Task: estimate the result of a mean-field microkinetic model on optB88-vdW//rev-vdW-DF2 (worse than guessing on published processes) for thermal ALD of Ni on Ni(111) from Ni(Me-amd)2, then N2O (doses: 10 Pa for 2 s then 100 Pa for 10 s, with 5 s purges, Me-amd: N,N'-dimethylacetamidinate) (remark: this model missed its lab check; the model has no sink for the precursor's carbon, so any that stays limits growth; self-limited growth).
Answer: net Ni growth per cycle (300 °C) 2.5 atoms/nm² and net Ni growth per cycle (400 °C) 4.6 atoms/nm²

Q: What does r²SCAN give for a Ga atom (neighbours O at 1.82, 1.84 and 1.86 Å; H at 1.68 Å; nearest metal Zn at 2.77 Å; 1.68 Å from the defect) at an O vacancy with one H 4.0 Å away (charge -1; as H on metal; the missing O was bonded to 1 Ga and 2 Zn; the metals nearest to the vacant site are Zn at 1.4 Å, Zn at 1.7 Å, Ga at 2.1 Å, Ga at 3.1 Å and Zn at 3.2 Å) in non-crystalline Ga-Zn oxide of metal composition Ga:Zn = 1:2 (remark: such values missed their lab check; a learned potential made the glass; metals trap two of the electrons, and in HSE06 such forms are almost never as stable as charge +1)?
A: The quadrupole coupling C_Q of ⁷¹Ga is -11.6 MHz and the field-gradient asymmetry η is 0.71.

Task: estimate the HSE06 result for a germanium atom occupying a hafnium lattice site in zircon-type HfO4Si (charge +1, spin 1/2, about C1 symmetry, nucleus: O with 1 Si at 1.64 Å and 2 Hf at 2.15 to 2.24 Å, 2.53 Å from the atom with the most spin).
Answer: net p spin on the atom (in its PAW sphere) 0.097 electrons

Q: What does HSE06 on r²SCAN geometries give for an O atom (bonded to 2 Ga and 1 Zn; 3.35 Å from the defect) at an O vacancy holding one H (charge +1; as H on metal; the missing O was bonded to 2 Ga and 2 Zn; nearest metals Ga at 1.8 Å, Ga at 2.1 Å, Zn at 2.4 Å, Zn at 2.4 Å and Zn at 3.5 Å) in non-crystalline Ga-Zn oxide of metal composition Ga:Zn = 1:1 (remark: such values missed their lab check; a learned potential made the glass)?
A: The quadrupole coupling C_Q of ¹⁷O is 2.33 MHz.